Computed values

| Formula | System | Functional | Remark | Log10 of the net rate per site in s⁻¹, ignoring competing reactions (150 °C) | Log10 of the net rate per site in s⁻¹, ignoring competing reactions (250 °C) | Log10 of the net rate per site in s⁻¹, ignoring competing reactions (350 °C) |
|---|---|---|---|---|---|---|
| bare Ru(0001) surface | reaction Ru(acac)3 → C15H20O6Ru* + H* (by C-H scission; Ru(acac)3 = tris(acetylacetonato)ruthenium) at a full inhibitor layer of (dimethylamino)trimethylsilane (bound by SiMe3(NMe2) → SiC5H14N* + ½ H2; 1.9 per nm²), 1.57 nm² periodic slab, gas held at 10 Pa | transition-state theory on rev-vdW-DF2//r²SCAN+rVV10 | not checked against measurements; an unconfirmed saddle; assumes that the H is carried off; the inhibitors move aside, over an unknown barrier; with estimated vibrations | -7.4 | -7.3 | -7.2 |
| bare Cu(111) surface | reaction CoCp(CO)2 → Co(C5H5)(CO)* + CO* (CoCp(CO)2 = dicarbonyl(cyclopentadienyl)cobalt) at a full inhibitor layer of acetylacetone (enol) (bound by Hacac → C5H7O2* + ½ H2; 2.7 per nm²), 1.48 nm² periodic slab, gas held at 10 Pa | transition-state theory on r²SCAN+rVV10 | not checked against measurements; a higher saddle may lie on the way; the inhibitors move aside, over an unknown barrier; the product can fall back, so it assumes a further step that takes 1 s; with estimated vibrations | -2.5 | -4.5 | -5.9 |
| amorphous HfO2 with 6.7 OH/nm² | reaction [C6H5O3P]H* + Hf(NMe2)4 → [C6H5O3P]Hf(NMe2)3* + HNMe2 (Hf(NMe2)4 = tetrakis(dimethylamido)hafnium) at a full inhibitor layer of phenylphosphonic acid (bound by PhPO3H2 + OH* → PC6H5O3* + H* + H2O; 3.3 per nm²), less one molecule per cell,, 1.19 nm² periodic slab, gas held at 10 Pa | transition-state theory on ωB97M-V//r²SCAN+rVV10 | not checked against measurements; an upper limit; one patch of a glass that a learned potential made; the reference layer relaxed to a lower form; with estimated vibrations | 4.1 | 4.1 | 4.0 |
| clean TiN(100) | reaction Mo(cht)(CO)3 → C10H7MoO3* + H* (by C-H scission, on the surface's metal atoms; Mo(cht)(CO)3 = tricarbonyl(cycloheptatriene)molybdenum) at a full inhibitor layer of pyridine (bound by pyridine → C5H4N* + ½ H2; 4.5 per nm²), 1.78 nm² periodic slab, gas held at 10 Pa | transition-state theory on optB88-vdW//r²SCAN+rVV10 | not checked against measurements; a higher saddle may lie on the way; its electronic state is in doubt; other bonds change too; with estimated vibrations | -32.8 | -27.1 | -23.3 |
| dehydrated amorphous SiO2 with 1.4 free OH groups per nm² and strained, exposed Si atoms | reaction Ru(EtCp)2 → RuC14H17* + H* (Ru(EtCp)2 = bis(ethylcyclopentadienyl)ruthenium) at a full inhibitor layer of aniline (bound by aniline → C6H6N* + H*; 1.4 per nm²), less one molecule per cell,, 1.45 nm² periodic slab, gas held at 10 Pa | transition-state theory on optB88-vdW//r²SCAN+rVV10 | not checked against measurements; an unconfirmed saddle; crowded by its periodic images; one patch of a glass that a learned potential made; the slab has a lower form; with estimated vibrations | 1.9 | 1.9 | 0.7 |
| W(110), with half a layer of O in threefold hollows (2×1) | reaction [C6H6N]* + Hf(NMe2)4 → NMe2* + [C6H6N]Hf(NMe2)3 (Hf(NMe2)4 = tetrakis(dimethylamido)hafnium) at a full inhibitor layer of aniline (bound by aniline → C6H6N* + ½ H2; 3.5 per nm²), less one molecule per cell,, 1.70 nm² cell, gas at 10 Pa | transition-state theory on rev-vdW-DF2//r²SCAN+rVV10 | not checked against measurements; from a constrained structure, not a true saddle; the separated products may be too high; with estimated vibrations | -24.3 | -21.0 | -18.8 |